CoNbPb in F-43m by MACE-MPA-0 (machine-learned potential) -> bulk elastic modulus 172 GPa
Co2Cu in I4/mmm by EAM (force field) -> bulk elastic modulus 154 GPa